Computed values

1. MoW4N5 in P-6m2, ε_biax = +1.6% in the (0001) plane: GGA-PBEsol density of states within about 0.2 eV of the Fermi level 0.547 states/eV per atom, mean in-plane stress, positive in tension 9.802 GPa
2. W6GaAl in Pm-3, +2.4% uniaxial strain along [110]: GGA-PBEsol density of states within about 0.2 eV of the Fermi level 0.401 states/eV per atom, energy relative to the unstrained cell 8.797 meV/atom, uniaxial stress, positive in tension 7.739 GPa
3. Ni2PdIrSi4 in Pm: GGA-PBE density of states within about 0.2 eV of the Fermi level 0.244 states/eV per atom
4. Fe in Fm-3m: GGA-PBE (remark: doubtful) density of states within about 0.2 eV of the Fermi level 1.608 states/eV per atom, mean Fermi velocity 3.759 10⁵ m/s, shear modulus (Hill average) 172.0 GPa, Young's modulus (Hill average) 429.4 GPa, elastic constant C11 422.4 GPa, elastic constant C12 215.8 GPa [experiment: Fe (Im-3m): shear modulus 81.6 GPa (293 K); Fe (α, bcc, Im-3m): Young's modulus 207 GPa (298 K)]